Calculated properties

* SnVO₄ (I4₁md), up-up-down-down antiferromagnetic order: DFT-r2SCAN calculated band gap 0.5 eV
* TaZrHfTiSe₈ (Cm), at 2 GPa: rev-vdW-DF2 calculated band gap 0.0 eV
* Hf₂TiWAlN₅ (Imm2), +2% strain along [010], no Poisson relaxation: HLE17 calculated band gap 0.0 eV
* rhombohedral MoS₂: DFT (LDA) calculated band gap 0.9 eV